When gold at the [1-10] tilt Σ3 (111) symmetric coincidence-site-lattice grain boundary in BCC Mo (0.69 nm² per solute atom) is calculated with r²SCAN (remark: this method missed its lab check), the segregation energy from a substitutional site in bulk Mo (negative if bound) (most stable site) is -1.55 eV.

We ran r²SCAN on Pt at the coincidence interface of Mo(110) with β-Si3N4(0001) (substituting on the most compressed Mo site, one solute atom per 1.05 nm², matched at 15:2 surface cells, rotated by 19.5°, Si3N4 strained by 3.6% and 1.5%) (remark: not checked against measurements; an idealized interface, with no sites tried inside the Si3N4) and found that its segregation energy from a substitutional site in bulk Mo (negative if bound) is 0.34 eV.

We ran GGA-PBEsol on Co at the coincidence interface of Mo(110) with TiN(001) (one solute atom per 0.84 nm², matched at 12:10 surface cells, rotated by 26.2°, TiN strained by -1.9% and -4.1%) (remark: not checked against measurements; an idealized interface, with no sites tried inside the TiN) and found that its segregation energy from a substitutional site in bulk Mo (negative if bound) (most stable site) is -1.82 eV.

When Ru at the coincidence interface of Mo(110) with Ru(0001) (substituting for Mo 1.2 Å from the interface plane, one solute atom per 1.05 nm², matched at 15:16 surface cells, rotated by 24.7°, Ru strained by 3% and 0.9%) is calculated with r²SCAN (remark: not checked against measurements; an idealized interface, with no sites tried inside the Ru), the segregation energy from a substitutional site in bulk Mo (negative if bound) is -0.31 eV.

When Hf at the Mo(110)/α-Al2O3(0001) coincidence interface with Al-terminated α-Al2O3 (on the most strongly compressed Mo site, 0.77 nm²/solute, 11:4 matched surface cells, rotated 7.1°, Al2O3 strained by 2.4%/-3.9%) is calculated with r²SCAN (remark: not checked against measurements; an idealized interface, with no sites tried inside the Al2O3; the cell's two interfaces act on each other across the thin layer), the segregation energy from a substitutional site in bulk Mo (negative if bound) is -0.41 eV.

We ran RPBE+D4 on Nb at the coincidence interface of Mo(110) with two sheets of graphene (one solute atom per 1.12 nm², matched at 16:22 surface cells, rotated by 6.2°, graphene strained by -0.1% and -2.6%) (remark: not checked against measurements; an idealized interface, with no sites tried inside the graphene; its dispersion energy is unsure; its electronic state is unsure) and found that its segregation energy from a substitutional site in bulk Mo (negative if bound) (most stable site) is -0.07 eV.

We ran r²SCAN on Au at the Mo(110)/bcc Ta(110) coincidence interface (area per solute 0.63 nm², surface cell ratio 9:8, relative rotation 19.5°, residual Ta strain 1.1% / 1.1%) (remark: not checked against measurements; an idealized interface, with no sites tried inside the Ta; an atom of the conductor has entered the other material) and found that its segregation energy from a substitutional site in bulk Mo (negative if bound) (most stable site) is -1.01 eV.

We ran r²SCAN on P at the coincidence interface of Mo(110) with Ti(0001) (substituting for Mo 1.2 Å from the interface plane, one solute atom per 1.05 nm², matched at 15:14 surface cells, rotated by 0.4°, Ti strained by 1.4% and -0.6%) (remark: not checked against measurements; an idealized interface, with no sites tried inside the Ti; the partner has distorted) and found that its segregation energy from a substitutional site in bulk Mo (negative if bound) is -1.03 eV.